Task: estimate the DFT-PBE result for the (001) surface of rock-salt SiC (space group Fm-3m) (4.1 Å film).
Answer: surface energy 1.4 J/m2
Experimentally, SiC (hexagonal, P63mc) has a mean surface energy of 3 J/m².

Task: estimate the DFT-PBEsol result for Ge₃Si₂Sn (space group P3m1, no. 156).
Answer: lattice constant a 4.048 Å and lattice constant c 9.958 Å

Q: What does DFT-PBEsol give for a neutral Pt-site vacancy in MnNi₉Pt₂ (space group P2/m, no. 10) (24-site supercell)?
A: The density of states within about 0.4 eV of the Fermi level is 1.374 states/eV per atom, the spin polarisation near the Fermi level is -38.73 %, the net spin moment of the cell is 18.9 μB and the largest spin moment on one atom is 3.149 μB.

Q: What does PBE+D3(BJ) give for Ta3VSe8 (space group C2/m)?
A: The mean spacing of the layers is 6.306 Å.